Simulation summary

1. ZrSiO4 in I41/amd, interstitial Ta: G₀W₀@r2SCAN + r2SCAN relaxation energies (remark: a lower state may be missing; spin-orbit coupling matters here, and is left out; less sure for a partly filled d or f shell; an unsure finite-size correction; the host's gap may be too narrow; not converged with the cell's size; not checked against measurements) E(5+/4+) - E_VBM 2.73 eV, E(4+/3+) - E_VBM 3.12 eV, E(3+/2+) - E_VBM 3.93 eV
2. reaction Ru(EtCp)* → Ru(cyclo[C(CH2CH2)CHCHCHCH])* + H* on Al/Ru-terminated RuAl(110): r2SCAN+rVV10//rev-vdW-DF2 (remark: the same calculation in rev-vdW-DF2 missed its lab check; the slab's lower magnetic state isn't used) activation energy (E_a) relative to the adsorbed reactant state 0.63 eV
3. the reaction CCHCH2CHCCHCHC* → CCHCHCHCCHCHC* + H* on Pt(111): RPBE//rev-vdW-DF2 activation energy (E_a) relative to the adsorbed reactant state 1.17 eV
4. the reaction COOH* → CO* + OH* on Si-terminated HfSi(210) (axes b < c < a): harmonic transition-state theory on rev-vdW-DF2 (remark: this method missed its lab check on barriers) log₁₀ of the forward rate constant k_f (s⁻¹) at 200 °C 11.1, log₁₀ of the forward rate constant k_f (s⁻¹) at 300 °C 11.5, log₁₀ of the forward rate constant k_f (s⁻¹) at 400 °C 11.8, log10(k_rev/s⁻¹) at 300 °C, per site at unit coverages 0.4
5. amorphous 2:1:3 indium-gallium-zinc oxide, Zn atom (with a share of the trapped electrons; neighbours O at 1.91, 2.01 and 2.07 Å; nearest metal In at 2.54 Å; 3.07 Å from the defect) at interstitial H (charge -1; as a hydroxyl; nearest metals Zn at 2.3 Å, Zn at 2.4 Å, Zn at 2.5 Å, Zn at 2.6 Å and In at 2.8 Å): DFT (r2SCAN) (remark: such values missed their lab check; a learned potential made the glass; metals trap two of the electrons, and in HSE06 such forms are almost never as stable as charge +1; includes a lasting rearrangement of the glass) nuclear quadrupole coupling constant C_Q of ⁶⁷Zn -21.4 MHz, quadrupolar asymmetry 0.18
6. SiC in F-43m, Ti_Si at the C core of the 30° Shockley partial dislocation, Burgers vector 1/6⟨112⟩, line along ⟨110⟩, glide plane (111), core structure: glide set, with its core atoms paired along the line, one defect per 12.3 Å of line: DFT (r2SCAN) shortest bond length of Ti at the dislocation core in the 0 charge state 1.97 angstrom, Löwdin atomic charge of Ti at the dislocation core (defect charge state 0) 1.19 e, distance of the lowest-energy site from the dislocation core centre, charge state 0 2.7 angstrom, ΔV/V (Voronoi) of its most favorable site in the clean core (q = 0) 4.5 %
7. solid Sr(C5Me5)2(thf)2, crystalline molecular solid, C2/c symmetry, primitive-cell Z = 4: rev-vdW-DF2 (remark: this method missed its lab check on differences between like compounds; this functional's sublimation energies depend on the pseudopotentials) solid-to-gas enthalpy change at 298 K 175.7 kJ mol⁻¹
8. HfSiO4 in I41/amd, Mn on Hf's site, net spin 4 μB at charge -1 and 5 μB at charge -2: HISS (remark: this method missed its lab check) E(-/2-) - E_VBM 3.32 eV, E_CBM - E(-/2-) 4.89 eV